Compound & Space group & Case & Method & Remark & Result \\
\hline
In₄P₂AsSb & P-4m2 & Ge substitutional on Sb (Ge_Sb), 1 out of 4 & HSE & doubtful & net spin magnetization integrated over the cell 1 μ_B \\
YNi₃ & C2/m & Ta substitutional on Y (Ta_Y) (16-fold site), 1 out of 9 & HSE & doubtful: the cells may be in different spin or electronic states, so their differences needn't come from the stated change & density of states within about 0.4 eV of the Fermi energy 0.379 states/eV per atom; spin polarization near the Fermi level -5.45 %; net spin magnetization integrated over the cell 8.201 μ_B; max. atomic spin moment ms 0.838 μ_B \\
BaSn₂O₃ (001) & Imma & 5.1 Å thick layer & GGA-PBEsol & - & ionization energy 4.27 eV \\
carborundum (SiC) & P3m1 & - & DFT-LDA & - & median of the energy distribution of optical transitions 7.317 eV \\
Mg₄CuGa (001) & C2/c & 9.5 Å thick layer & HSE & - & density of states within about 0.2 eV of the Fermi energy 0.358 states/eV per atom \\
VMo₃Ge₈ & Immm & - & MS2 & doubtful: it includes the strain energy of another functional's geometry & alloy formation enthalpy from the I4/mmm parent compounds MoGe₂ and VGe₂ -0.966 meV/atom \\
Ti₂RuPt₅ & Pbam & neutral Ru-on-Pt antisite (Ru_Pt) (site 3 of 3), cell size N_atoms = 32 & OFR2 & - & density of states within about 0.4 eV of the Fermi energy 0.550 states/eV per atom \\
rubidium aluminate (RbAlO₂) & I-42d & (110)-oriented surface, 15.8 Å thick layer & r²SCAN & - & ionization energy 4.89 eV \\
Ba₃Au₃Ag₂ & Cmcm & - & MACE-MPA-0 (machine-learned potential) & - & wavenumber of the lowest-lying optical phonon at the Brillouin zone centre (negative if imaginary) 21.64 cm⁻¹ \\
Fe₅Si (010) & Cmmm & 11.8 Å thick layer & GGA-PBEsol & - & average nearest-neighbor distance 2.381 Å; slab thickness between the outermost nuclei 9.806 Å; smallest interatomic separation 2.370 Å \\
TiIrPt₂ & P4/mmm & neutral missing Ir atom (V_Ir), cell size N_atoms = 32 & r²SCAN & - & density of states within about 0.4 eV of the Fermi energy 0.467 states/eV per atom \\
Pt₄PdCu₇ & P-3m1 & Cd substitutional on Cu (Cd_Cu) (site 1 of 4), x_Cd = 3.57% & MS-PBEl & - & density of states within about 0.4 eV of the Fermi energy 0.416 states/eV per atom \\
BaGaAlTe₄ (100) & P4/nbm & 8.4 Å thick layer & HSE12 & - & theoretical energy gap 2.75 eV \\
InAlSb2 & Cm & (010) surface, 5.6 Å film & GGA-PBEsol & - & surface energy γ 0.27 J/m2 \\
AuGaSe₂ (101) & I-42m & 15.4 Å thick layer & HSE & - & theoretical energy gap 2.31 eV \\
RbK₃Au₂P₂ & Pm & neutral interstitial Au (Auᵢ), cell size N_atoms = 32 & HLE17 & - & theoretical largest gap near EF 1.677 eV; theoretical occupied-unoccupied gap 0.000 eV \\
AgIn₂AsSe₂ (100) & I-4m2 & 4.3 Å thick layer & GGA-PBEsol & - & ionization energy 4.64 eV \\
In2AlPSb2 & Cm & neutral Sb vacancy (site 1 of 4), 36-atom cell & r²SCAN & - & theoretical largest gap near EF 0.387 eV; theoretical occupied-unoccupied gap 0.000 eV \\
Mg₄Pt₂Ag₅Pd & Cm & - & HSE & doubtful: it includes the strain energy of another functional's geometry & alloy formation enthalpy from the Cmmm parent compounds Mg₂PtPd₃ and Mg₂PtAg₃ -6.770 meV/atom \\
Mo3VSe7Te & P3m1 & As substituting for Se (site 4 of 7), 1 in 21 & r²SCAN & - & density of states within about 0.4 eV of the Fermi energy 0.199 states/eV per atom; spin polarization near the Fermi level 18.56 %; net spin magnetization integrated over the cell 2.589 μ_B; max. atomic spin moment ms 1.007 μ_B \\
Au4CuInSn6 & P1 & neutral Sn vacancy (next to 3 Au and 1 Cu), 24-atom cell & r²SCAN & - & average outward relaxation of the first-neighbor shell around the defect -0.058 Å; maximum host-atom displacement 2.990 Å \\
BaRhPdSb2 & P4/nmm & (100) surface, 9.4 Å film & r²SCAN+D3(BJ)+SOC & - & theoretical energy gap 0.00 eV \\
MnCoB₂ (010) & Pmc2₁ & 4.0 Å thick layer & r²SCAN & - & surface energy γ 2.21 J/m2 \\
W₄Ni₃ (010) & Cm & 6.6 Å thick layer & GGA-PBEsol & doubtful: the cell's symmetry or starting geometry may have kept it from a lower structure & density of states within about 0.2 eV of the Fermi energy 1.171 states/eV per atom \\